Calculated properties

[a mean-field microkinetic model on optB88-vdW//rev-vdW-DF2 (worse than guessing on published processes)] thermal ALD of Rh on Rh(111) from Rh(acac)(CO)2, then AlH3(N(CH3)3), doses: 10 Pa for 2 s then 100 Pa for 10 s, with 5 s purges, acac: acetylacetonate (remark: this model missed its lab check; the model has no sink for the precursor's carbon, so any that stays limits growth; saturation is unsure, as dense layers rebuild the surface; the cycles deposit an excess of the co-reactant's metal, with solid RhAl favoured; the co-reactant alone keeps depositing its own metal; not yet steady): net Rh growth per cycle (100 °C) = 0.012 atoms/nm²